Hf$_2$ZrNbO$_8$ (Amm2, no. 38) | LAK (remark: doubtful: the average over energy may be far from the value at the Fermi level itself, and can even change the other way) | density of states within about 0.4 eV of the Fermi energy 0.305 states/eV per atom
Al$_2$B$_4$N$_3$As$_3$ (P3m1, no. 156), on the lattice of Al2B4N3P3 | PBE+rVV10L (remark: doubtful) | density of states within about 0.4 eV of the Fermi energy 0.300 states/eV per atom
osmium ditelluride (Pa-3, no. 205) | BLYP (remark: doubtful) | density of states within about 0.4 eV of the Fermi energy 0.129 states/eV per atom
WNb$_3$Se$_7$Te (P3m1, no. 156), -1.5% biaxial strain in the (0001) plane | r²SCAN+D3(BJ) (remark: doubtful) | density of states within about 0.4 eV of the Fermi energy 0.562 states/eV per atom
MnFe$_2$Ni$_9$ (P-3m1, no. 164), +1.5% biaxial strain in the (0001) plane | r2SCAN | density of states within about 0.4 eV of the Fermi energy 0.553 states/eV per atom | spin polarization around the Fermi energy -45.78 % | maximum atom-resolved spin moment 3.633 Bohr magnetons
HgMnSSe (R3m, no. 160), on the lattice of CdMnSSe | PBE+rVV10L | density of states within about 0.4 eV of the Fermi energy 0.498 states/eV per atom | maximum atom-resolved spin moment 3.700 Bohr magnetons
ZrCo$_6$Ge$_6$ (P6/mmm, no. 191), -0.8% biaxial strain in the (11-20) plane | WC | density of states within about 0.4 eV of the Fermi energy 0.749 states/eV per atom | E$_{strained}$ − E$_{unstrained}$ 2.314 meV/atom | avg. in-plane stress (+ = tension) -3.651 GPa
MnCoNi2 (Pmmm) | PBEsol | density of states within about 0.4 eV of the Fermi energy 1.273 states/eV per atom | maximum atom-resolved spin moment 2.733 Bohr magnetons
Zr3Co2Ni2Si5 (Pmm2), on the lattice of Ti3Co2Ni2Si5 | r2SCAN | density of states within about 0.4 eV of the Fermi energy 0.317 states/eV per atom
VSn$_2$ (Fddd, no. 70) | PBE | density of states within about 0.4 eV of the Fermi energy 0.684 states/eV per atom
Nb$_4$S$_5$Se$_3$ (P3m1, no. 156), +3% biaxial strain in the (0001) plane, other dimensions held | PBE+D3(BJ) (remark: doubtful) | density of states within about 0.4 eV of the Fermi energy 0.715 states/eV per atom
Au4Pd5Sn3 (P3m1) | PW91 | density of states within about 0.4 eV of the Fermi energy 0.395 states/eV per atom
TaWMo$_2$S$_8$ (P3m1, no. 156) | LDA (remark: doubtful) | density of states within about 0.4 eV of the Fermi energy 0.175 states/eV per atom
SRO214 (Fmmm, no. 69), on the lattice of Ca2RuO4 | PBE (remark: doubtful: the cell's symmetry or starting geometry may have kept it from a lower structure) | density of states within about 0.4 eV of the Fermi energy 0.375 states/eV per atom
Ta5Nb3C8 (R3m), +0.75% uniaxial strain along [0001] | PBE | density of states within about 0.4 eV of the Fermi energy 0.344 states/eV per atom | E$_{strained}$ − E$_{unstrained}$ 0.856 meV/atom | applied uniaxial stress (σ > 0 for tension) 3.278 GPa
L12 Pt$_3$Mn, spins ferromagnetic | LDA | density of states within about 0.4 eV of the Fermi energy 0.818 states/eV per atom | spin polarization around the Fermi energy 40.97 % | maximum atom-resolved spin moment 3.546 Bohr magnetons; vs observed: Pt3Mn (Pm-3m): ordered moment 3.6 μB (for Mn)